{"formula": "Ga3In2P4As", "sg": "Imm2", "xc": "PBE", "longest distance from In to its first shell of neighbours [Å]": 2.557}
{"formula": "ordered In0.75Al0.25Sb", "sg": "Pmm2", "case": "+1.5% biaxial strain in the (100) plane", "xc": "PBEsol", "longest distance from In to its first shell of neighbours [Å]": 2.845, "strain normal to the (100) plane [%]": -0.971}
{"formula": "ordered In0.625Ga0.375Te", "sg": "C2", "case": "+0.8% biaxial strain in the (100) plane", "xc": "PBEsol", "longest distance from In to its first shell of neighbours [Å]": 3.237, "strain normal to the (100) plane [%]": -0.367}
{"formula": "In2GaAlAs4", "sg": "Pmm2", "xc": "PBE", "longest distance from In to its first shell of neighbours [Å]": 2.657}
{"formula": "ordered Sc0.8In0.2N", "sg": "Immm", "case": "+1.6% biaxial strain in the (010) plane", "xc": "PBE", "longest distance from In to its first shell of neighbours [Å]": 2.391, "strain normal to the (010) plane [%]": -1.046}
{"formula": "Al2Ga3InN6", "sg": "Cm", "case": "-2% uniaxial strain along [100]", "xc": "PBEsol", "longest distance from In to its first shell of neighbours [Å]": 2.121, "mean transverse strain [%]": 0.547}
{"formula": "ordered In0.5Ga0.5N", "sg": "Cm", "case": "+3% uniaxial strain along [100]", "xc": "PBE", "longest distance from In to its first shell of neighbours [Å]": 2.203, "mean transverse strain [%]": -0.787}
{"formula": "In2AgRbBr8", "sg": "P-1", "case": "at 2 GPa", "xc": "r2SCAN", "longest distance from In to its first shell of neighbours [Å]": 2.814, "change in volume [%]": -7.568}
{"formula": "InGaTe2", "sg": "I222", "xc": "PBE", "longest distance from In to its first shell of neighbours [Å]": 3.583}
{"formula": "In2NAs", "sg": "Pmn2_1", "xc": "PBE", "longest distance from In to its first shell of neighbours [Å]": 2.292}
{"formula": "Al5InP2As4", "sg": "Pmm2", "case": "+2.4% biaxial strain in the (010) plane", "xc": "PBEsol", "longest distance from In to its first shell of neighbours [Å]": 2.624, "strain normal to the (010) plane [%]": -1.425}
{"formula": "In2O3", "sg": "C2/m", "case": "-1% biaxial strain in the (100) plane", "xc": "r2SCAN", "longest distance from In to its first shell of neighbours [Å]": 2.281, "strain normal to the (100) plane [%]": 0.953}